{"formula": "α-aluminium oxide", "case": "interstitial Fe atom, charge 0, spin 1, about S6 symmetry, nucleus: Al with 6 O at 1.84 to 1.98 Å, 3.68 Å from the atom with the most spin, mean of 6 alike", "xc": "r2SCAN on HSE06 geometries", "remark": "the isotropic part lacks core polarization", "isotropic hyperfine parameter a for ²⁷Al [MHz]": 2.33, "²⁷Al dipolar hyperfine coupling b (A_∥ = a_iso + 2b) [MHz]": 0.45}
{"formula": "wurtzite aluminium nitride", "sg": "P6₃mc", "case": "N-site Si, charge 0, spin 1/2, about C1 symmetry, nucleus: Al with 3 N at 1.88 to 1.89 Å and 1 Si at 2.25 Å, 2.25 Å from the atom with the most spin", "xc": "PBEsol on HSE06 geometries", "remark": "the isotropic part lacks core polarization", "isotropic hyperfine parameter a for ²⁷Al [MHz]": -12.0, "²⁷Al dipolar hyperfine coupling b (A_∥ = a_iso + 2b) [MHz]": 0.35}